Calculated properties

At the r²SCAN level, Ge5Te6 (#12) shows a bulk modulus B0 of 36 GPa.
At the r2SCAN+U level, In3VO7 (Cmcm) shows a bulk modulus B0 of 169 GPa.
According to r2SCAN+U, Pb2MnTeO6 (#12) has a bulk modulus B0 of 132 GPa.
According to r2SCAN+U, Mn3Ga2O8 (C2/m) has a bulk modulus B0 of 122 GPa.
According to r²SCAN, Y2AsS (#62) has a bulk modulus B0 of 84 GPa.
According to r2SCAN+U, Ni16Sn15AsO48 (#146) has a bulk modulus B0 of 182 GPa.
At the r²SCAN level, PrPt3P (#129) shows a bulk modulus B0 of 168 GPa.
According to r²SCAN, Nb3C (#59) has a bulk modulus B0 of 206 GPa.
According to r²SCAN, Ga4O2(BO4)(BO3) (#31) has a bulk modulus B0 of 141 GPa.
According to r²SCAN, La2Si3O9 (P-1) has a bulk modulus B0 of 38 GPa.
At the r2SCAN+rVV10 level, Y2Zn15Ga2 (#166) shows a bulk modulus B0 of 97 GPa.
According to r2SCAN+rVV10, PdRh2Te6 (#12) has a bulk modulus B0 of 60 GPa.
According to r²SCAN, CuO (#131) has a bulk modulus B0 of 167 GPa.
At the r²SCAN level, Ca2Al3Ge (Cm) shows a bulk modulus B0 of 56 GPa.
According to r²SCAN, Y4TlInSe2 (#187) has a bulk modulus B0 of 67 GPa.
According to r²SCAN, LiNO3 (#167) has a bulk modulus B0 of 46 GPa. In experiments on it, the bulk modulus is 40 GPa.